1. Cu2AlBSe4 (#82): HSEsol compression modulus 86 GPa
2. Co3PtN (#221): r²SCAN formation energy per atom -0.06 eV/atom
3. K2CaCl4 (#12): GGA-PBEsol static dielectric constant 6.6
4. Rb2TlKH4 (#65), using the CsRb2KH4 cell parameters: revPBE0 theoretical energy band gap 3.21 eV
5. MgCd2ZnO4 (#6): LDA harmonic average of the effective mass of holes over crystal directions 0.425 m_e
6. ScTiNO2 (I212121): MACE-MPA-0 (machine-learned potential) (remark: without LO-TO splitting) ω_max(Γ) 789 cm⁻¹
7. CuInO2 (#12): r²SCAN modulus of rigidity (Hill average) 38.19 GPa, modulus of elasticity (Hill average) 105.0 GPa, polycrystalline Poisson's ratio ν (Hill average) 0.375, speed of sound (longitudinal, polycrystalline) 5.482 km/s, shear sound speed (polycrystalline) 2.453 km/s, Debye temperature (elastic) 343.8 K
8. Mg2Cd3Te5 (R3m), -1% biaxial strain in the (10-10) plane: PET-OMat-S+D3(BJ) (machine-learned potential) volume per atom 33.7 Å³ per atom
9. Sc6IrRu3Tl2 (#107): GGA-PBEsol speed of sound (longitudinal, polycrystalline) 4.605 km/s, shear sound speed (polycrystalline) 2.507 km/s, Debye temperature (elastic) 317.2 K
10. InAlBAs3 (#31), using the InAlBP3 cell parameters: optB88-vdW theoretical E_g^dir 0.172 eV
11. Ba2AuCuAs2 (#38): HSE06 theoretical energy band gap 0.00 eV
12. Heusler TiCo2Al (Fm-3m), +2.4% biaxial strain in the (001) plane: r²SCAN volume per atom 12.5 Å³ per atom